Computed values

When Be4CdSe5 (space group P3m1) is calculated with SevenNet-0 (machine-learned potential), the lowest ω_opt(Γ) (< 0 if imaginary) is 20.54 cm-1. When Be8ZrTa3 (space group Fmmm) is calculated with PBEsol, the lowest ω_opt(Γ) (< 0 if imaginary) is -32.98 cm-1. We ran MACE-MPA-0 (machine-learned potential) on Cd3Hg3Se5Te (space group P3m1) and found that its lowest ω_opt(Γ) (< 0 if imaginary) is 16.68 cm-1. We ran PBEsol on elemental ruthenium and found that its lowest ω_opt(Γ) (< 0 if imaginary) is 196.3 cm-1. When UBi2O6 (space group P-3m1) is calculated with r2SCAN, the lowest ω_opt(Γ) (< 0 if imaginary) is 62.64 cm-1, the average ε∞ is 7.033, the orientationally averaged refractive index in the long-wavelength limit is 2.652 and the birefringence Δn (ne − no) is -0.035. We ran SevenNet-l3i5 (machine-learned potential) on manganese silicon nitride (space group P63/mmc) (remark: not the ground state; doubtful: it relaxed to a cell whose proportions differ from the given one's by over 8%) and found that its lowest ω_opt(Γ) (< 0 if imaginary) is 73.37 cm-1. When Ni2InSn2 (space group P3m1) is calculated with PET-OMat-S (machine-learned potential), the lowest ω_opt(Γ) (< 0 if imaginary) is 73.32 cm-1. We ran PBEsol on SrTiIrAl (space group F-43m) and found that its lowest ω_opt(Γ) (< 0 if imaginary) is 121.0 cm-1 and its birefringence Δn (ne − no) is 0.000.